Simulation summary

LAK on r2SCAN geometries run on amorphous ternary oxide containing indium and gallium in a mole ratio of 3 to 1, O atom (bonded to 3 In at 2.04 to 2.09 Å), quenched, defect-free, sample ID 8 (remark: such values missed their lab check; a learned potential made the glass) finished: ¹⁷O quadrupolar coupling constant C_Q = 4.74 MHz
DFT-r2SCAN run on amorphous multicomponent oxide with In, Ga and Zn cations in a mole ratio of 2:3:1, O atom (bonded to 2 Ga and 1 Zn; to 2 Ga and 2 Zn without the defect; 1.77 Å from the defect) at an O vacancy (charge 0; the missing O was bonded to 2 Ga and 1 Zn; nearest metals Ga at 0.9 Å, Ga at 2.0 Å, Zn at 2.2 Å, Zn at 2.9 Å and Ga at 3.2 Å) (remark: such values missed their lab check; a learned potential made the glass; includes a lasting rearrangement of the glass; the sign means little, as η is near 1) finished: ¹⁷O quadrupolar coupling constant C_Q = 3.71 MHz, EFG asymmetry parameter η = 0.91